Computed values

| crystal | space group | functional | remark | energy relative to the composition-weighted average of BP and GaP in their F-43m forms [meV per atom] |
|---|---|---|---|---|
| Ga3BP4 | P-43m, #215 | PBE+D3 | doubtful: it includes the strain energy of another functional's geometry | 144.3 |